A surface Ti atom (bonded to 5 O and Cl; 2.7 Å below the adsorbate-free surface's top heavy atom) beside reacted F2 (split into 2 × F (on Ti)) on chlorinated rutile TiO2(110), with 2.6 terminal Cl and 2.6 bridging Cl per nm² (coverage 0.87 per nm²) was studied in r2SCAN on r2SCAN+rVV10 geometries (remark: other products may be lower), where its Bader charge of Ti (ground state) equals 2.29 e.